HSE run on ScCoB4 in Pbam, r2SCAN structure, axes c < a < b finished: product of bulk resistivity and electron mean free path for current along a, with constant mean free path = 15.8 ×10⁻¹⁶ Ω m², ρλ along the b axis at constant λ = 18.1 ×10⁻¹⁶ Ω m², ρ₀λ product along c (constant mean free path approximation) = 19.2 ×10⁻¹⁶ Ω m², ρ×λ figure of merit (constant mean free path, from the isotropic average of the conductivity tensor) = 17.6 ×10⁻¹⁶ Ω m²